Relaxed structures from a DFT study of Be on Al's site at the Al core of the 90° Shockley partial in AlAs (F-43m)

They can include metastable forms and reference structures, such as a clean host or a free molecule. Learned potentials proposed many of the starting structures, and made any amorphous part.

The defect in the dipole's cell (Al287As288Be, net moment 1 μB), relaxed in r2SCAN:
576
Lattice="19.6482 -19.728 0.0167 22.0094 19.728 -0.0284 0 0 16.0645" pbc="T T T"
Al 22.754 -16.023 0.017
As 15.683 -13.555 0.009
As 22.641 -13.563 0.008
Al 18.012 -12.733 0.01
Al 24.937 -12.712 0.009
As 10.991 -10.265 0.021
As 17.981 -10.269 0.008
As 24.903 -10.26 0.004
Al 20.306 -9.451 0.006
Al 27.217 -9.471 0.003
As 20.342 -6.988 0.007
As 27.231 -7.011 0.006
Al 22.663 -6.163 0.004
Al 29.539 -6.223 0.025
Al 8.613 -6.123 0.014
Al 15.718 -6.144 0.002
As 29.605 -3.752 0.019
As 36.278 -3.798 -0.007
As 8.523 -3.664 0.011
As 15.846 -3.687 0
As 22.793 -3.698 0.002
Al 3.814 -2.865 0.004
Al 18.207 -2.868 0.005
As 18.556 -0.423 0.01
Al 1.102 0.419 0.009
Al 7.936 0.422 0.004
As 35.477 2.833 0.009
As 21.189 2.874 -0.001
As 14.39 3.026 -0.004
Al 23.519 3.712 -0.004
Al 37.804 3.71 -0.015
Al 16.674 3.76 0.004
As 30.653 6.117 0.038
As 16.752 6.201 0.01
As 23.634 6.171 0
Al 19.046 7.001 0.002
Al 25.963 6.988 0.006
Al 32.991 6.974 0.003
As 12.154 9.421 -0.008
As 19.066 9.453 0.008
As 26 9.452 0
Al 14.454 10.213 0.03
Al 21.365 10.281 -0.003
Al 28.327 10.279 0.011
As 21.323 12.742 -0.008
As 28.301 12.745 -0.008
Al 16.719 13.48 -0.002
Al 23.63 13.566 -0.013
As 23.512 16.026 -0.026
Al 18.885 16.828 -0.023
As 3.438 -0.418 0.059
Al 30.635 3.635 0.099
As 14.43 12.662 0.075
Al 31.921 -3.023 0.231
Al 13.941 0.635 0.265
As 32.478 -0.613 0.743
Al 11.599 0.724 1.356
As 34.78 -0.618 1.749
As 12.249 -3.559 1.872
As 28.85 -0.475 1.943
Al 24.367 0.427 1.936
As 16.983 -16.842 2.012
Al 19.3 -16.014 2.016
As 19.179 -13.557 2.015
As 26.084 -13.541 1.995
Al 14.482 -12.758 2.019
Al 21.494 -12.738 2.014
As 14.477 -10.276 2.014
As 21.455 -10.278 2.011
As 28.342 -10.299 2.004
Al 23.765 -9.454 2.013
Al 30.651 -9.534 2.015
Al 9.83 -9.4 2.033
Al 16.816 -9.447 2.017
As 30.643 -7.096 2.017
As 16.857 -6.977 2.022
As 23.791 -6.995 2.01
As 9.843 -6.908 2.019
Al 19.196 -6.161 2.016
Al 26.101 -6.191 2.008
Al 12.191 -6.05 1.959
As 5.029 -3.674 2.021
As 19.33 -3.697 2.021
As 26.197 -3.726 2.002
Al 35.15 -3.052 2.018
Al 21.67 -2.862 2.006
Al 28.502 -2.937 2.018
Al 14.695 -2.817 1.992
As 22.015 -0.411 1.99
Al 4.633 0.432 2.041
Al 17.503 0.412 2.047
Al 39.325 0.433 1.968
As 4.262 2.876 2.004
As 17.753 2.869 2.013
As 24.692 2.877 1.993
As 10.903 2.997 2.027
Al 34.2 3.588 2.02
Al 6.548 3.734 1.994
Al 20.058 3.702 2.011
Al 27.058 3.681 2.003
Al 13.18 3.799 1.972
As 34.151 6.085 2.002
As 13.292 6.235 2.011
As 20.174 6.161 2.011
As 27.141 6.15 2.009
Al 8.746 6.978 1.999
Al 15.595 6.985 2.017
Al 22.482 6.997 2.009
Al 29.486 6.963 2.05
As 15.611 9.43 2.034
As 29.516 9.448 2.02
As 22.52 9.46 2.008
Al 17.905 10.25 2.017
Al 24.837 10.287 2.007
As 17.868 12.706 2.017
As 24.809 12.752 1.999
Al 20.157 13.546 2.002
Al 27.131 13.589 2.001
As 20.039 16.006 1.986
Al 22.327 16.849 1.981
As 21.996 19.305 1.983
Al 32.932 -6.314 2.125
Al 7.357 -2.81 2.051
As 7.019 -0.357 2.136
As 15.212 -0.416 2.087
As 31.766 2.783 2.155
As 32.891 -3.875 2.267
Al 31.08 0.411 2.477
As 11.647 -0.351 3.679
Al 11.168 -2.757 3.937
As 38.118 -0.424 3.917
Al 27.701 0.415 3.898
Al 35.74 0.418 3.886
Be 9.895 3.827 3.934
As 20.456 -16.851 4.02
Al 22.76 -16.023 4.021
As 15.681 -13.564 4.022
As 22.639 -13.568 4.019
Al 24.945 -12.752 4.011
Al 18.011 -12.739 4.021
As 10.993 -10.274 4.034
As 17.983 -10.277 4.02
As 24.891 -10.297 4.016
Al 20.307 -9.457 4.019
Al 27.197 -9.504 4.009
Al 13.318 -9.399 4.014
As 27.187 -7.061 4.016
As 20.345 -6.995 4.018
As 13.338 -6.908 3.994
Al 29.501 -6.346 4.024
Al 22.662 -6.166 4.016
Al 15.7 -6.122 4.028
Al 8.682 -6.027 4.031
As 29.491 -3.923 4.009
As 36.284 -3.776 4.048
As 15.801 -3.656 4.038
As 22.787 -3.705 4.012
As 8.705 -3.514 4.03
Al 3.798 -2.875 4.021
Al 18.184 -2.853 4.025
Al 25.105 -2.882 4.006
As 3.458 -0.423 4.012
As 25.399 -0.424 3.977
Al 1.134 0.425 3.996
Al 14.01 0.422 4.047
Al 20.907 0.421 4.028
As 28.213 2.839 4.033
As 14.296 2.878 3.965
As 21.203 2.874 4.014
As 35.456 2.86 4.008
As 7.763 3.083 3.994
Al 16.602 3.685 4.01
Al 23.532 3.709 4.005
Al 37.801 3.702 3.985
As 9.865 6.091 3.958
As 16.715 6.144 4.022
As 23.647 6.173 4.012
Al 12.11 6.986 4.007
Al 19.017 6.968 4.017
Al 25.975 6.999 4.014
Al 32.992 6.962 4.018
As 12.143 9.433 4.019
As 19.052 9.427 4.019
As 26.021 9.472 4.012
Al 14.454 10.194 4.048
Al 21.353 10.266 4.015
Al 28.352 10.316 4.021
As 21.316 12.728 4.009
As 28.357 12.802 4.006
Al 16.718 13.492 4.033
Al 23.622 13.557 4.004
As 23.502 16.016 3.991
Al 18.881 16.849 3.985
As 18.562 -0.41 4.081
As 30.649 6.111 4.082
As 14.445 12.635 4.092
Al 7.951 0.683 4.179
Al 30.622 3.628 4.15
Al 31.701 -3.048 4.27
As 31.187 -0.627 4.803
Al 10.509 0.708 5.544
As 28.875 -0.621 5.78
As 10.893 3.072 5.827
As 34.807 -0.482 5.925
Al 39.306 0.422 5.934
Al 8.749 6.975 5.934
As 16.965 -16.851 6.022
Al 19.29 -16.024 6.026
As 19.171 -13.565 6.03
As 26.083 -13.535 6.029
Al 14.516 -12.72 6.03
Al 21.488 -12.747 6.027
As 21.447 -10.286 6.029
As 28.344 -10.298 6.012
As 14.493 -10.25 6.019
Al 23.757 -9.465 6.019
Al 30.646 -9.512 6.04
Al 9.831 -9.405 6.042
Al 16.83 -9.439 6.027
As 16.87 -6.977 6.023
As 23.776 -7.008 6.026
As 9.842 -6.913 6.038
Al 19.206 -6.161 6.026
Al 26.086 -6.22 6.025
Al 12.189 -6.061 6.021
As 26.157 -3.766 6.023
As 5.018 -3.694 6.022
As 19.34 -3.703 6.022
As 12.245 -3.569 6.016
Al 28.466 -3.043 6.006
Al 21.678 -2.867 6.022
Al 35.125 -2.948 6.037
Al 7.34 -2.826 6.02
As 22.031 -0.418 6.027
Al 4.526 0.431 6.032
Al 24.35 0.438 6.004
As 4.257 2.883 6.007
As 17.733 2.866 6.02
As 24.677 2.887 6.02
Al 6.546 3.742 5.988
Al 13.222 3.727 5.98
Al 20.051 3.693 6.017
Al 27.03 3.704 6.019
As 13.283 6.18 6
As 20.169 6.155 6.023
As 27.132 6.168 6.029
As 34.199 6.163 6.025
Al 15.583 6.967 6.031
Al 22.481 6.988 6.019
As 22.519 9.452 6.021
As 29.511 9.463 6.035
Al 17.904 10.234 6.028
Al 24.836 10.278 6.019
As 17.877 12.686 6.028
As 24.805 12.742 6.011
Al 20.158 13.551 6.015
Al 27.125 13.574 6.01
As 20.041 16.016 5.996
Al 22.33 16.857 5.996
As 22.012 19.316 5.968
As 30.641 -7.07 6.053
Al 32.941 -6.306 6.11
Al 14.661 -2.791 6.062
As 6.839 -0.4 6.075
Al 17.354 0.421 6.069
Al 34.277 3.699 6.051
Al 29.474 6.984 6.065
As 15.607 9.416 6.053
As 32.909 -3.863 6.197
As 14.955 -0.342 6.176
As 31.945 2.835 6.174
Al 32.594 0.454 6.488
As 10.216 -0.405 7.731
Al 10.849 -2.797 7.939
Al 27.938 0.42 7.916
Al 35.964 0.398 7.885
Al 9.897 3.782 7.931
As 20.453 -16.852 8.031
Al 22.758 -16.023 8.03
As 15.683 -13.555 8.041
As 22.643 -13.563 8.034
Al 18.013 -12.733 8.041
Al 24.937 -12.71 8.019
As 17.981 -10.269 8.04
As 24.903 -10.258 8.029
Al 20.306 -9.451 8.037
Al 27.217 -9.47 8.017
Al 13.327 -9.425 8.032
As 13.367 -6.95 8.009
As 20.342 -6.988 8.039
As 27.231 -7.011 8.033
Al 22.663 -6.163 8.035
Al 8.614 -6.126 8.049
Al 15.719 -6.145 8.032
As 36.279 -3.798 8.024
As 8.525 -3.667 8.05
As 15.849 -3.688 8.027
As 22.792 -3.698 8.034
Al 3.822 -2.862 8.04
Al 18.21 -2.867 8.033
Al 25.115 -2.867 8.025
As 18.567 -0.424 8.022
As 25.556 -0.419 7.954
As 38.267 -0.434 7.971
Al 1.128 0.421 8.028
Al 20.89 0.423 8.013
As 35.478 2.833 8.041
As 7.635 2.898 8.014
As 21.191 2.875 8.028
As 28.242 2.86 8.005
As 14.387 3.018 8.008
Al 23.52 3.713 8.026
Al 37.805 3.71 8.015
Al 16.673 3.758 8.029
As 9.851 6.222 7.982
As 16.751 6.199 8.04
As 23.635 6.172 8.032
Al 12.158 6.98 8.009
Al 19.046 7.001 8.034
Al 25.964 6.989 8.037
Al 32.991 6.973 8.036
As 12.154 9.422 8.022
As 19.067 9.454 8.039
As 26.001 9.454 8.033
Al 21.366 10.283 8.029
Al 28.328 10.28 8.044
As 21.326 12.744 8.024
As 28.302 12.747 8.027
Al 16.72 13.48 8.03
Al 23.634 13.57 8.02
As 23.519 16.031 8.006
Al 18.885 16.829 8.008
As 10.991 -10.265 8.055
Al 29.538 -6.222 8.054
As 29.604 -3.751 8.051
As 3.479 -0.41 8.074
Al 7.937 0.442 8.091
Al 30.635 3.635 8.132
As 30.653 6.117 8.071
Al 14.455 10.213 8.061
As 14.43 12.662 8.107
Al 31.92 -3.023 8.263
Al 13.977 0.621 8.292
As 32.477 -0.613 8.776
Al 11.663 0.629 9.422
As 34.78 -0.617 9.781
As 12.262 -3.574 9.896
As 10.966 2.947 9.949
As 16.987 -16.841 10.04
Al 19.304 -16.014 10.042
As 19.181 -13.557 10.044
As 26.068 -13.521 10.022
Al 21.495 -12.739 10.041
As 14.478 -10.275 10.046
As 21.456 -10.279 10.042
As 28.338 -10.275 10.031
Al 23.765 -9.454 10.04
Al 30.653 -9.528 10.042
Al 16.817 -9.445 10.049
As 30.643 -7.091 10.049
As 23.791 -6.995 10.041
Al 19.196 -6.159 10.048
Al 26.101 -6.192 10.037
Al 12.194 -6.059 9.987
As 26.196 -3.726 10.034
Al 35.15 -3.05 10.05
Al 21.67 -2.861 10.038
Al 28.502 -2.936 10.05
Al 14.706 -2.813 10.021
As 28.848 -0.475 9.976
As 22.014 -0.409 10.02
Al 24.366 0.427 9.968
Al 39.332 0.434 9.992
As 4.232 2.872 10.028
As 17.761 2.872 10.038
As 24.692 2.877 10.025
Al 20.063 3.705 10.04
Al 27.058 3.681 10.035
Al 6.493 3.763 9.998
Al 13.235 3.8 10.004
As 34.152 6.085 10.035
As 13.296 6.235 10.038
As 20.177 6.164 10.042
As 27.141 6.151 10.041
Al 8.719 7.013 9.989
Al 15.603 6.987 10.048
Al 22.485 6.999 10.041
As 22.522 9.462 10.04
Al 17.907 10.251 10.048
Al 24.838 10.29 10.04
As 17.869 12.707 10.048
As 24.812 12.755 10.032
Al 20.158 13.548 10.034
Al 27.133 13.593 10.037
As 20.042 16.008 10.017
Al 22.329 16.852 10.012
As 22.006 19.308 10
Al 14.483 -12.758 10.051
Al 9.83 -9.399 10.067
As 16.857 -6.975 10.054
As 9.844 -6.906 10.055
As 5.034 -3.67 10.057
As 19.329 -3.695 10.053
Al 7.359 -2.792 10.091
As 15.27 -0.42 10.102
Al 4.65 0.429 10.082
Al 17.543 0.412 10.068
Al 34.201 3.588 10.053
Al 29.486 6.963 10.082
As 15.613 9.432 10.065
As 29.516 9.449 10.053
Al 32.933 -6.312 10.156
As 7.025 -0.344 10.208
As 31.767 2.783 10.187
As 32.891 -3.873 10.299
Al 31.079 0.412 10.51
As 11.795 -0.387 11.719
As 38.124 -0.422 11.944
Al 27.698 0.415 11.932
Al 35.744 0.418 11.916
Al 24.934 -12.742 12.048
As 24.887 -10.291 12.049
Al 27.191 -9.497 12.043
Al 13.319 -9.398 12.047
As 27.186 -7.056 12.049
As 13.338 -6.907 12.029
Al 22.663 -6.166 12.048
As 29.491 -3.922 12.041
As 22.786 -3.705 12.045
Al 25.104 -2.883 12.039
Al 11.201 -2.756 11.964
As 3.445 -0.421 12.038
As 25.396 -0.424 12.011
Al 1.127 0.424 12.023
As 14.322 2.867 11.998
As 21.204 2.876 12.046
As 35.459 2.861 12.039
As 7.568 3.017 12.028
Al 16.619 3.688 12.041
Al 23.533 3.71 12.037
Al 37.804 3.703 12.016
Al 9.87 3.79 11.989
As 9.858 6.234 11.994
As 23.648 6.174 12.044
Al 12.157 7.014 12.043
Al 19.023 6.971 12.049
Al 25.977 7.001 12.046
As 26.023 9.474 12.044
Al 21.354 10.268 12.047
As 21.316 12.729 12.041
As 28.362 12.807 12.039
Al 23.621 13.558 12.037
As 23.499 16.016 12.023
Al 18.883 16.851 12.016
As 20.447 -16.851 12.053
Al 22.749 -16.022 12.057
As 15.683 -13.563 12.054
As 22.634 -13.567 12.052
Al 18.013 -12.739 12.052
As 10.993 -10.274 12.067
As 17.984 -10.276 12.052
Al 20.308 -9.457 12.051
As 20.345 -6.995 12.051
Al 29.501 -6.344 12.057
Al 15.699 -6.119 12.061
Al 8.685 -6.007 12.066
As 36.286 -3.773 12.08
As 15.801 -3.652 12.074
As 8.715 -3.491 12.069
Al 3.794 -2.872 12.054
Al 18.185 -2.85 12.059
As 18.57 -0.407 12.12
Al 14.092 0.396 12.078
Al 20.912 0.422 12.063
As 28.212 2.839 12.066
As 16.721 6.147 12.054
As 30.649 6.111 12.114
Al 32.992 6.963 12.05
As 19.054 9.429 12.051
As 12.15 9.453 12.051
Al 14.463 10.205 12.081
Al 28.354 10.32 12.053
As 14.448 12.642 12.124
Al 16.722 13.496 12.065
Al 30.622 3.628 12.183
Al 31.702 -3.047 12.302
Al 8.053 0.621 12.299
As 31.187 -0.626 12.836
Al 10.37 0.618 13.42
As 28.874 -0.621 13.812
Al 28.466 -3.043 14.039
As 34.81 -0.481 13.956
Al 24.348 0.438 14.04
Al 39.304 0.422 13.966
As 10.978 2.946 13.982
Al 13.266 3.728 14.017
As 13.29 6.181 14.037
Al 8.723 7.003 14.02
As 24.801 12.738 14.043
Al 20.158 13.551 14.047
Al 27.12 13.571 14.04
As 20.039 16.016 14.028
Al 22.328 16.857 14.029
As 22.007 19.316 14
As 16.965 -16.851 14.057
Al 19.289 -16.024 14.063
As 19.171 -13.565 14.064
As 26.067 -13.523 14.069
Al 14.517 -12.719 14.063
Al 21.487 -12.747 14.064
As 21.447 -10.286 14.063
As 28.339 -10.278 14.052
As 14.493 -10.248 14.053
Al 23.757 -9.465 14.059
Al 30.649 -9.507 14.079
Al 9.83 -9.402 14.074
Al 16.83 -9.438 14.06
As 30.641 -7.066 14.086
As 16.869 -6.975 14.056
As 23.776 -7.008 14.06
As 9.842 -6.909 14.069
Al 32.942 -6.303 14.144
Al 19.205 -6.159 14.059
Al 26.087 -6.221 14.061
Al 12.189 -6.056 14.057
As 26.158 -3.766 14.057
As 5.009 -3.702 14.053
As 19.338 -3.701 14.056
As 12.247 -3.568 14.06
Al 21.676 -2.866 14.056
Al 35.126 -2.947 14.069
Al 7.321 -2.807 14.057
Al 14.66 -2.786 14.099
As 6.746 -0.411 14.119
As 22.028 -0.417 14.067
Al 4.477 0.419 14.083
Al 17.363 0.422 14.113
As 4.223 2.877 14.054
As 17.736 2.867 14.058
As 24.675 2.887 14.053
Al 20.053 3.693 14.051
Al 27.029 3.704 14.052
Al 34.279 3.699 14.082
Al 6.497 3.758 14.063
As 20.17 6.156 14.056
As 27.132 6.168 14.061
As 34.2 6.163 14.057
Al 15.59 6.969 14.065
Al 22.482 6.988 14.051
Al 29.474 6.985 14.097
As 15.609 9.418 14.086
As 22.518 9.45 14.053
As 29.511 9.464 14.067
Al 17.906 10.235 14.061
Al 24.834 10.276 14.051
As 17.877 12.687 14.061
As 32.909 -3.861 14.229
As 14.974 -0.34 14.234
As 31.946 2.835 14.205
Al 32.596 0.455 14.519
As 10.226 -0.389 15.717
Al 27.939 0.42 15.948
Al 35.964 0.398 15.919
As 13.365 -6.946 16.046
Al 10.84 -2.767 15.974
As 25.556 -0.419 15.987
As 38.268 -0.434 16.005
As 7.641 2.885 16.037
As 28.243 2.86 16.038
Al 9.908 3.766 16.028
As 9.853 6.211 16.02
Al 12.157 6.978 16.05
As 20.448 -16.852 16.074
Al 13.326 -9.421 16.066
Al 25.115 -2.867 16.058
Al 20.882 0.423 16.055
